When H diffusion along the coherent interface of Ir(111) with Ru(0001) (coincidence lattice with 1:1 surface cells, θ = 0°, ε(Ru) = 0.5%, 0.5%) is calculated with RPBE (remark: the same calculation in r2SCAN missed its lab check; an idealized interface), the excess energy of H on a substitutional site over the most favorable H configuration there is 1.04 eV.
When H diffusion along the coincidence interface of Cu(111) with N-terminated wurtzite AlN(000-1) (coincidence-site match of 13:9 surface cells, θ = 13.9°, AlN strain -2.2%, -2.2%) is calculated with r2SCAN (remark: this method missed its lab check; an idealized interface; the cell's two interfaces act on each other across the thin layer), the excess energy of H on a substitutional site over the most favorable H configuration there is 0.00 eV.